DFT results

When aqueous [Zn(C2H6O7P2)(H2O)4] (octahedral, singlet, ligand bound by 2 phosphoryl O, protonated at alcohol O and phosphoryl O ×2; ligand, in any protonation state: 1-hydroxyethane-1,1-diphosphonate) is calculated with B3LYP-D4/C-PCM with 12 explicit outer waters, the number of H-bonds accepted by the solute from the outer waters is 6.

When [Ba(OH)(H2O)7]⁺(aq) (CN 8 dodecahedron, mult. = 1) is calculated with B3LYP-D4/C-PCM with 12 explicit outer waters, the number of H-bonds accepted by the solute from the outer waters is 5.